DFT results

Crystal, System, Functional, Remark, Zn 1s BE shift (initial state only) vs. mean Zn BE of the defect-free film [eV], Defect-induced initial-state shift in the Zn 1s binding energy of the same atom [eV]
InGaZnO4 in the amorphous state, "Zn atom (bonded to 4 O; 3.12 Å from the defect) at interstitial H (charge -1; as a hydroxyl; nearest metals Zn at 2.5 Å, Ga at 2.7 Å, Zn at 2.7 Å, In at 2.8 Å and Zn at 2.8 Å)", DFT (r2SCAN), "not checked against measurements; a learned potential made the glass; metals trap two of the electrons, and in HSE06 such forms are almost never as stable as charge +1; includes a lasting rearrangement of the glass; without the cell's charged background, about 0.2 eV higher per unit of positive charge; with the core hole its sign may differ", 0.69, 0.31